Calculations on Hf3S (R-3c) with PET-OMat-S (machine-learned potential) yield a lowest zone-center optical phonon frequency (negative if imaginary) of 56.50 cm⁻¹.
With DFT (r2SCAN), we obtain for CaTe (P63/mmc) a D_calc of 4.245 g/cm^3, a mean nearest-neighbor separation of 3.203 Å, a lattice constant a of 4.454 Å, a c lattice constant of 7.637 Å and a ⟨d⟩ from the Ca site to its 6 NNs of 3.203 Å. In experiments on CaTe (B1, Fm-3m), the density is 4.33 g/cm³.
Calculations on IrCrZr2 (No. 65) with BLYP yield a near-Fermi-level density of states (DOS, window half-width ≈ 0.4 eV) of 0.854 states/eV per atom, a spin polarization near the Fermi level of -41.14 % and a highest spin moment of any atom of 1.235 Bohr magnetons.
Calculations on HfScN2 (No. 166) with SG4 yield a resistivity–mean free path product in the basal plane of 10.39 10⁻¹⁶ Ω m² and a bulk resistivity × MFP, c direction of 9.977 10⁻¹⁶ Ω m².
With DFT-PBEsol, we obtain for ordered Si0.5Ge0.5 (No. 95) (-1.2% uniaxial deformation along [001]) a ΔE vs. the undeformed cell of 1.031 meV atom⁻¹ and a uniaxial tensile stress (negative in compression) of -1.274 GPa.
Calculations on 1T-palladium diselenide (No. 164) with HSE12s yield a near-Fermi-level density of states (DOS, window half-width ≈ 0.2 eV) of 0.291 states/eV per atom.
Calculations on AuZn5 (P-62m) with r²SCAN+SOC yield a near-Fermi-level density of states (DOS, window half-width ≈ 0.2 eV) of 0.160 states/eV per atom.
With DFT (LDA), we obtain for LaLuSi2O7 (C2) (remark: doubtful: it includes the strain energy of another functional's geometry) a formation energy of -3.56 eV atom⁻¹.
With DFT (LDA), we obtain for ordered Sc0.5Al0.5N (No. 160) an atomic volume of 12.0 Å3/atom.
Calculations on Ni2IrNb3 (No. 123) with vdW-DF2 yield a formation energy of -0.27 eV atom⁻¹.
Calculations on ZrTi2Ni3Si3 (P3m1) (+3% biaxial strain in the (0001) plane, other dimensions held) with TASK yield a theoretical lowest direct bandgap of 1.321 eV.
Calculations on ZrNb2C3 (No. 71) with hybrid DFT (HSE06) yield an atomic volume of 11.6 Å3/atom.
With EV93, we obtain for tetragonal silicon disulfide (No. 122) (-1.5% uniaxial deformation along [001]) a theoretical lowest direct bandgap of 3.709 eV.
With DFT (LDA), we obtain for Cu2CdSnS2Te2 (Fmm2) (at 2 GPa) an atomic volume of 23.7 Å3/atom.
Calculations on CuBC4N4 (copper(I) tetracyanoborate) (No. 215) (+2.4% isotropic strain within the (111) plane) with r²SCAN+D3(BJ) yield an εs of 3.3.
With vdW-DF3-opt1, we obtain for MgCu3B (Pm-3m) an atomic volume of 12.3 Å3/atom.
Calculations on BiAgF4 (No. 141) (biaxially strained by +2.4% in the (001) plane, cell otherwise fixed) with DFT (r2SCAN) yield a lowest zone-center optical phonon frequency (negative if imaginary) of -48.01 cm⁻¹.
Calculations on Rb2PbI4 (C2/m) with r²SCAN+SOC (remark: doubtful) yield a harmonic average of the effective mass of holes over crystal directions of 1.203 m0.
With hybrid DFT (HSE06), we obtain for Cs2AuI (P4/mmm) a D_calc of 5.298 g/cm^3, a mean nearest-neighbor separation of 3.896 Å, a lattice constant a of 4.522 Å, a c lattice constant of 9.036 Å and a ⟨d⟩ from the I site to its 8 NNs of 3.956 Å.
Calculations on PbAlLa2 (No. 38) with hybrid DFT (HSE06) yield an atomic volume of 31.6 Å3/atom.
Calculations on Co2SbAsS2 (No. 4) with PET-OMat-S+D3(BJ) (machine-learned potential) yield a lowest zone-center optical phonon frequency (negative if imaginary) of 119.9 cm⁻¹.
Calculations on ScSi2 (scandium disilicide) (No. 63) with r²SCAN+SOC yield a near-Fermi-level density of states (DOS, window half-width ≈ 0.2 eV) of 0.352 states/eV per atom.
With DFT (r2SCAN), we obtain for ZrTi3C4 (Pmmm) an electron-phonon mass enhancement parameter λ of 0.224 and a mean free path of electrons at room temperature of 18.02 nm.
Calculations on CsCl-type rhodium aluminide (+1% isotropic strain within the (111) plane) with DFT-PBEsol yield an atomic volume of 13.3 Å3/atom.